DFT results

- Ru [P6₃/mmc, No. 194], brittle cleavage parallel to the (0001) crystallographic plane, cleaved between atomic layers spaced 2.13 Å apart: DFT-r2SCAN surface broken bond density Db 47.4 per nm², P-wave modulus perpendicular to the plane 683 GPa
- Al₂MgO₄ [Fd3̄m, No. 227], brittle cleavage parallel to the (311) crystallographic plane, spinel structure, a cut that shares one atomic plane's atoms between the two sides, with O outermost on both sides: DFT-r2SCAN (remark: this cut was chosen for its relaxed work, and a flat one may break fewer bonds) surface broken bond density Db 20.3 per nm²
- MoSi2 [I4/mmm], cleavage on the (111) plane, C11b structure, cut between atomic planes 0.37 Å apart, with Si outermost on both sides: DFT-r2SCAN surface broken bond density Db 43.4 per nm², P-wave modulus perpendicular to the plane 478 GPa
- Co [P6₃/mmc, No. 194], brittle cleavage parallel to the (0001) crystallographic plane, cleaved between atomic layers spaced 1.98 Å apart: DFT-PBEsol surface broken bond density Db 57.4 per nm², P-wave modulus perpendicular to the plane 471 GPa